## Ta3V2Ge3 (No. 193)
DFT (r2SCAN) results
average net Bader charge per Ta atom: 0.77 e
average net Bader charge per V atom: 0.81 e
average net Bader charge per Ge atom: -1.30 e